{"compound": "H3PO4 pathway for Si–O cleavage of the SiO_xN_y model cluster Si(NH2)(OH)2-OSiH3 in water", "system": "3 further explicit waters, etchant at 1 mol/L, associative path", "method": "ωB97M-V/C-PCM//B3LYP-D4", "remark": "this method missed its lab check; no saddle was found, so a constrained structure stands in for it", "Gibbs energy of the first transition state relative to the separated reactants (Si-O forms, 25 °C) [kJ/mol]": 8.0}